DFT results

Within r2SCAN+rVV10, cubic Ca(111) grown on hexagonal ZnO(101̄0), lattice match 4 is found to have a shortest interatomic distance across the interface of 2.31 Å and an interface dipole potential of -1.06 eV.

Pm-3m TiRu(100) on Pmn21 Cu2CdSiS4(010) was studied in r2SCAN+rVV10, where its shortest interatomic distance across the interface equals 2.38 Å and its interface dipole potential equals -1.13 eV.

hexagonal Ti₂GaC(0001) grown on hexagonal MoS₂(0001) was studied in r2SCAN+rVV10, where its shortest interatomic distance across the interface equals 2.45 Å and its interface dipole potential equals -0.209 eV.

Within r2SCAN+rVV10, cubic NiAl(110) grown on hexagonal BeO(101̄0) is found to have a shortest interatomic distance across the interface of 2.16 Å and an interface dipole potential of 0.966 eV.

Within r2SCAN+rVV10, cubic SrMg(111) grown on hexagonal PbI₂(0001) [4H polytype] is found to have a shortest interatomic distance across the interface of 2.90 Å and an interface dipole potential of -2.33 eV.

Within r2SCAN+rVV10, cubic RuAl(100) grown on cubic ZnSe₂(100) is found to have a shortest interatomic distance across the interface of 2.39 Å and an interface dipole potential of 0.230 eV.

Within r2SCAN+rVV10, I4/mmm Hf3Te2(001) on P-3m1 Ag2BaS2(0001) is found to have a shortest interatomic distance across the interface of 2.90 Å and an interface dipole potential of -0.512 eV.

hexagonal WN(101̄2) grown on trigonal CaMg₂Sb₂(0001) was studied in r2SCAN+rVV10, where its shortest interatomic distance across the interface equals 2.06 Å and its interface dipole potential equals 1.58 eV.

Within r2SCAN+rVV10, tetragonal TiAl(110) grown on rhombohedral Ba₂NF(0001), lattice match 2 is found to have a shortest interatomic distance across the interface of 1.95 Å and an interface dipole potential of 1.52 eV.

Within r2SCAN+rVV10, α-Al(111) grown on zircon-type CaCrO₄(100) is found to have a shortest interatomic distance across the interface of 1.79 Å and an interface dipole potential of -1.21 eV.

tetragonal V₃B₂(100) grown on tetragonal ZnSnAs₂(100) was studied in r2SCAN+rVV10, where its shortest interatomic distance across the interface equals 2.17 Å and its interface dipole potential equals -0.191 eV.

hexagonal NbN(101̄0) grown on TaN(101̄0) [P6̄m2] was studied in r2SCAN+rVV10, where its shortest interatomic distance across the interface equals 2.22 Å.

cubic CoSi₂(110) grown on orthorhombic AlGaN₂(100) [wurtzite (11-20)] was studied in r2SCAN+rVV10, where its shortest interatomic distance across the interface equals 1.80 Å and its interface dipole potential equals 1.13 eV.

Within r2SCAN+rVV10, orthorhombic Pd₃S(110) grown on marcasite-type OsSb₂(110) is found to have a shortest interatomic distance across the interface of 2.53 Å and an interface dipole potential of 0.643 eV.

Within r2SCAN+rVV10, Fm-3m Ir(100) on Pa-3 RuSe2(100) is found to have a shortest interatomic distance across the interface of 2.40 Å and an interface dipole potential of 1.11 eV.

hexagonal Ru₇B₃(0001) grown on cubic CaF₂(111) was studied in r2SCAN+rVV10, where its shortest interatomic distance across the interface equals 2.16 Å and its interface dipole potential equals 0.913 eV.